PdNi4Cu4 (I4/mmm)
functional: MACE-MPA-0 (machine-learned potential)
shear modulus (Hill average): 65.89 GPa
Young's modulus (Hill average): 173.7 GPa
elastic constant C11: 264.2 GPa
elastic constant C12: 78.89 GPa
elastic constant C13: 137.6 GPa
elastic constant C33: 195.8 GPa

FeTi₄ (I4/m)
functional: MACE-MPA-0 (machine-learned potential)
shear modulus (Hill average): 35.65 GPa
Young's modulus (Hill average): 98.13 GPa
elastic constant C11: 200.6 GPa
elastic constant C12: 105.2 GPa
elastic constant C13: 93.22 GPa
elastic constant C33: 204.8 GPa

Ga₂InLa₄ (R3̄m)
functional: PET-OMat-S (machine-learned potential)
shear modulus (Hill average): 10.24 GPa
Young's modulus (Hill average): 28.33 GPa
elastic constant C11: 59.25 GPa
elastic constant C12: 39.91 GPa
elastic constant C13: 22.58 GPa
elastic constant C33: 76.15 GPa

Li6P2Te3Se5 (P1)
functional: PET-OMat-S (machine-learned potential)
shear modulus (Hill average): 9.22 GPa
Young's modulus (Hill average): 24.38 GPa
highest zone-centre vibration of the computed cell: 411.9 cm⁻¹
energy of mixing from Li3PSe4 and Li3PTe4 in the Pmn21 structure: 1.249 meV/atom
Poisson's ratio (Hill average): 0.321
longitudinal speed of sound in a polycrystal: 3.158 km/s

Cd₂Hg₈S₃SeTe₆ (Pm)
functional: PET-MAD-S 1.6 (machine-learned potential)
shear modulus (Hill average): 12.76 GPa
Young's modulus (Hill average): 34.72 GPa
highest zone-centre vibration of the computed cell: 254.6 cm⁻¹
energy of mixing from CdHg4Se2Te3 and CdHg4S2Te3 in the R3m structure: -0.114 meV/atom
Poisson's ratio (Hill average): 0.360
longitudinal speed of sound in a polycrystal: 2.848 km/s

BaSr3Rh4Co4Sn8 (I4mm)
functional: PET-OMat-S (machine-learned potential)
shear modulus (Hill average): 28.68 GPa
Young's modulus (Hill average): 76.66 GPa
highest zone-centre vibration of the computed cell: 221.7 cm⁻¹
energy of mixing from BaRhCoSn2 and SrRhCoSn2 in the P4/nmm structure: 1.761 meV/atom
Poisson's ratio (Hill average): 0.336
longitudinal speed of sound in a polycrystal: 3.924 km/s

Co₂Mo₂W (I4mm)
functional: PET-OMat-S (machine-learned potential)
shear modulus (Hill average): 80.09 GPa
Young's modulus (Hill average): 216.0 GPa
elastic constant C11: 307.1 GPa
elastic constant C12: 238.7 GPa
elastic constant C13: 160.9 GPa
elastic constant C33: 399.4 GPa

GeSiTa₁₄ (Cmmm)
functional: PET-OMat-S (machine-learned potential)
shear modulus (Hill average): 46.63 GPa
Young's modulus (Hill average): 128.7 GPa
highest zone-centre vibration of the computed cell: 227.5 cm⁻¹
energy of mixing from Ta7Ge and Ta7Si in the I4/mmm structure: 0.268 meV/atom
Poisson's ratio (Hill average): 0.380
longitudinal speed of sound in a polycrystal: 3.966 km/s

AlSeSi (C2/m)
functional: rev-vdW-DF2
shear modulus (Hill average): 22.53 GPa
Young's modulus (Hill average): 56.51 GPa
Poisson's ratio (Hill average): 0.254

TiAu9 (C2/m)
functional: PET-OMat-S (machine-learned potential)
shear modulus (Hill average): 20.38 GPa
Young's modulus (Hill average): 58.20 GPa
Poisson's ratio (Hill average): 0.428
longitudinal speed of sound in a polycrystal: 3.077 km/s
transverse speed of sound in a polycrystal: 1.092 km/s
elastic Debye temperature: 141.8 K

AgO₆Pd₃ (Cmmm)
functional: MACE-MPA-0 (machine-learned potential)
shear modulus (Hill average): 48.63 GPa
Young's modulus (Hill average): 131.3 GPa
highest zone-centre vibration of the computed cell: 576.0 cm⁻¹
Poisson's ratio (Hill average): 0.350
longitudinal speed of sound in a polycrystal: 5.402 km/s
transverse speed of sound in a polycrystal: 2.592 km/s

BrF₃K₂Pd (Amm2)
functional: SevenNet-l3i5 (machine-learned potential)
shear modulus (Hill average): 7.86 GPa
Young's modulus (Hill average): 20.38 GPa
Poisson's ratio (Hill average): 0.296
longitudinal speed of sound in a polycrystal: 2.766 km/s
transverse speed of sound in a polycrystal: 1.490 km/s
elastic Debye temperature: 178.0 K

AlCuSeTe (Cc)
functional: PET-OMat-S (machine-learned potential)
shear modulus (Hill average): 24.53 GPa
Young's modulus (Hill average): 64.26 GPa
Poisson's ratio (Hill average): 0.310
longitudinal speed of sound in a polycrystal: 4.244 km/s
transverse speed of sound in a polycrystal: 2.227 km/s
elastic Debye temperature: 253.8 K

La4Zn3Ga (R-3m)
functional: PET-OMat-S (machine-learned potential)
shear modulus (Hill average): 20.94 GPa
Young's modulus (Hill average): 54.42 GPa
elastic constant C11: 81.88 GPa
elastic constant C12: 30.84 GPa
elastic constant C13: 22.90 GPa
elastic constant C33: 89.44 GPa

BaPdIn (P-62m)
functional: SevenNet-0 (machine-learned potential)
shear modulus (Hill average): 7.53 GPa
Young's modulus (Hill average): 21.20 GPa
elastic constant C11: 41.58 GPa
elastic constant C12: 34.47 GPa
elastic constant C13: 36.94 GPa
elastic constant C33: 50.42 GPa

Ag₂AsBa₂Sb (P6̄m2)
functional: GGA-PBEsol
shear modulus (Hill average): 29.16 GPa
Young's modulus (Hill average): 72.76 GPa
elastic constant C11: 107.4 GPa
elastic constant C12: 39.87 GPa
elastic constant C13: 26.30 GPa
elastic constant C33: 58.01 GPa

CoCu (P4/nmm)
functional: MACE-MPA-0 (machine-learned potential)
shear modulus (Hill average): 65.96 GPa
Young's modulus (Hill average): 171.4 GPa
elastic constant C11: 194.2 GPa
elastic constant C12: 117.5 GPa
elastic constant C13: 118.7 GPa
elastic constant C33: 183.4 GPa

Ni₄Pt₈TaV₃ (I222)
functional: MACE-MPA-0 (machine-learned potential)
shear modulus (Hill average): 102.5 GPa
Young's modulus (Hill average): 270.8 GPa
highest zone-centre vibration of the computed cell: 205.0 cm⁻¹
energy of mixing from TaPt2Ni and VPt2Ni in the I-4m2 structure: 16.54 meV/atom
Poisson's ratio (Hill average): 0.321
longitudinal speed of sound in a polycrystal: 4.985 km/s

Co₈Mn₄Ta₃V (Pm3̄m)
functional: MACE-MPA-0 (machine-learned potential)
shear modulus (Hill average): 51.58 GPa
Young's modulus (Hill average): 142.0 GPa
highest zone-centre vibration of the computed cell: 248.7 cm⁻¹
energy of mixing from TaMnCo2 and VMnCo2 in the Fm-3m structure: 14.25 meV/atom
Poisson's ratio (Hill average): 0.377
longitudinal speed of sound in a polycrystal: 5.035 km/s

AgGaMg₂Se₄ (I4̄2m)
functional: PET-OMat-S (machine-learned potential)
shear modulus (Hill average): 15.53 GPa
Young's modulus (Hill average): 41.93 GPa
elastic constant C11: 60.13 GPa
elastic constant C12: 39.86 GPa
elastic constant C13: 40.58 GPa
elastic constant C33: 56.33 GPa

MgPd6Ga8 (R-3)
functional: SevenNet-l3i5 (machine-learned potential)
shear modulus (Hill average): 17.15 GPa
Young's modulus (Hill average): 48.65 GPa
elastic constant C11: 119.1 GPa
elastic constant C12: 79.32 GPa
elastic constant C13: 86.16 GPa
elastic constant C33: 164.3 GPa

Y6N5F (C2/m)
functional: SevenNet-0 (machine-learned potential)
shear modulus (Hill average): 78.79 GPa
Young's modulus (Hill average): 200.4 GPa
Poisson's ratio (Hill average): 0.271
longitudinal speed of sound in a polycrystal: 6.577 km/s
transverse speed of sound in a polycrystal: 3.684 km/s
elastic Debye temperature: 496.8 K

BaCuSnSb (Cmcm)
functional: PET-MAD-S 1.6 (machine-learned potential)
shear modulus (Hill average): 23.56 GPa
Young's modulus (Hill average): 61.27 GPa
Poisson's ratio (Hill average): 0.300
longitudinal speed of sound in a polycrystal: 3.516 km/s
transverse speed of sound in a polycrystal: 1.878 km/s
elastic Debye temperature: 207.1 K

C₈NbTi₄VW₂ (C2/m)
functional: MACE-MPA-0 (machine-learned potential)
shear modulus (Hill average): 185.4 GPa
Young's modulus (Hill average): 462.9 GPa
highest zone-centre vibration of the computed cell: 720.7 cm⁻¹
energy of mixing from NbWTi2C4 and VWTi2C4 in the R-3m structure: -0.707 meV/atom
Poisson's ratio (Hill average): 0.249
longitudinal speed of sound in a polycrystal: 8.248 km/s